- oxygen interstitial near the heterointerface of an amorphous La2O3 film on amorphous SiO2, 5.3 Å into the amorphous La2O3 from interface 1, bonded to 3 La + 1 O at charge +2, bonded to 4 La at charge -2: DFT-HSE06 (remark: one site in one model; a metastable level; this method missed its lab check) defect level (+2/+1) above EV of a-La2O3 1.89 eV, energy from the +2/+1 transition level up to the amorphous La2O3 CBM 2.83 eV, defect level (+2/+1) above EV of a-SiO2 4.04 eV, energy from the +2/+1 transition level up to the amorphous SiO2 CBM 3.44 eV, defect level (+1/0) above EV of a-La2O3 0.71 eV, energy from the +1/0 transition level up to the amorphous La2O3 CBM 4.01 eV